Calculations on the (110) face of Si3Ge2C3 (Fmm2) (11.9 Å slab) with PBE yield an electron work function of 4.77 eV.
Calculations on As substituting for Se in chalcopyrite AgGaSe2 (I-42d) (1 in 16) with r²SCAN (remark: doubtful: it includes the strain energy of another functional's geometry) yield an energy of substitution of 1.46 eV.
With LDA, we obtain for YScAl2N4 (Pmm2) an average electron effective mass of 0.33 m_0.
With MACE-MPA-0 (machine-learned potential), we obtain for Sb3Ga3P2As4 (Cm) a formation energy of -0.07 eV per atom.
With PBE+D3(BJ), we obtain for a sheet of NbMoS4 (C2/m) (layer count 1) a mean distance to the closest neighbouring atom of 2.421 Å, an out-of-plane distance between the outermost atoms of 3.134 Å, a unit cell dimension a of 3.245 Å and a cell parameter along the b axis of 5.627 Å.
Calculations on the (100) face of Ga2S2Se (Imm2) (3.7 Å slab) with LDA (remark: doubtful: it includes the strain energy of another functional's geometry) yield a surface energy σ of 0.44 J/m^2.
Calculations on Sc2YN3 (P-3m1) with PBEsol yield a density of states within about 0.2 eV of the Fermi energy of 0.029 states/eV per atom.
With MACE-MPA-0 (machine-learned potential), we obtain for AlGa3N2P2 (Pm) a bulk modulus of 85 GPa.
With rSCAN, we obtain for the (100) surface of HfTiSi2 (Pmn21) (5.5 Å film) a density of states within about 0.2 eV of the Fermi energy of 0.454 states/eV per atom.
With PBEsol, we obtain for the V(Ni) (q = 0) defect (next to 8 Ni and 4 Pt) in FePtNi6 (P4/mmm) (32-atom host supercell, chemical potentials taken from the elemental phases) an energy of formation of 1.45 eV.
Calculations on a sheet of ZrSSe (P3m1) (3-layer) with r²SCAN yield a theoretical Eg^dir of 1.476 eV.
Calculations on the (11-20) face of Al2PSb (P3m1) (4.1 Å slab) with PBEsol yield a mean distance to the closest neighbouring atom of 2.385 Å, a z_max − z_min of the slab's atomic positions of 2.983 Å and a shortest interatomic distance of 2.306 Å.
With LDA, we obtain for Ga substituting for Ge in Si7Ge (P-43m) (1 in 4) a theoretical maximum bandgap in the neighbourhood of the Fermi energy of 0.249 eV and a theoretical energy separation between the highest filled and lowest empty states of 0.000 eV.
With PET-OMAD-S+D3(BJ) (machine-learned potential), we obtain for HfS3 (P21/m) an atomic volume of 18.8 Å3/atom.
Calculations on W2GeSi3 (Amm2) with PET-OMat-S (machine-learned potential) yield an arithmetic mean of the Voigt and Reuss shear moduli of 147.6 GPa and a Young's modulus (Voigt–Reuss–Hill average) of 356.5 GPa.
Calculations on the Ir(Co) defect (next to 2 Co, 5 Cu and 5 Ni) in CoNiCu2 (Cm) (1/6 substitution) with r²SCAN+rVV10 yield a density of states within about 0.4 eV of the Fermi energy of 0.699 states/eV per atom, a spin polarisation of the electronic states near the Fermi level of -53.80 % and a largest local spin magnetic moment μ_spin of 2.023 Bohr magnetons.